Simulation summary

Crystal	Case	Method	Remark	Average bond length of surface F bonded to 1 cation [Å]	Average Bader charge q(F) at surface sites with 1 nearest-neighbour cation [e]	Average metal–oxygen bond distance for surface O bonded to 3 cations [Å]	Average net atomic charge (Bader) of surface oxygen with 3 cation neighbors [e]	avg. M–OH bond length (surface OH, bound to 2 cations) [Å]	Average Bader charge on surface OH groups coordinated to 2 metal atoms [e]
unsupported 8-cation-layer HfO$_2$ (110) slab cleaved from the monoclinic P21/c phase	HF adsorbed on both faces, 1 per 38 Å² on each	r2SCAN+rVV10	not checked against measurements	1.93	-0.72	2.09	-1.29	2.15	-0.68